{"compound": "Pt_Mo in free-standing monolayer 2H-MoTe2", "method": "HSE", "remark": "such sites, shapes and spins missed their lab check", "shortest Pt–Te bond length, charge state -1 [Å]": 2.60, "Bader charge on Pt (q = -1) [e]": -0.57, "shortest Pt–Te bond length, charge state -2 [Å]": 2.59, "Bader charge on Pt (q = -2) [e]": -0.57}